Simulation summary

crystal; system; method; remark; result
platinum atom replacing molybdenum in a free-standing 2H-MoS2 monolayer; -; rev-vdW-DF2; -; most stable charge with Fermi level in mid gap 0.00 e
clean W(100); one impact of a neutral 15 eV He atom, incident along the normal, on a line that passes 1.19 Å from W at the top and 1.11 Å from W 1.5 Å below the top, slab at 0 K; r2SCAN molecular dynamics; "not checked against measurements; one trajectory, not a mean"; "kinetic energy of the reflected He 13.53 eV; share of its energy that the reflected He keeps 90.2 %; exit angle of the reflected He (from the normal) 43 degrees; scattering angle of the reflected He (from its incident direction) 137 degrees"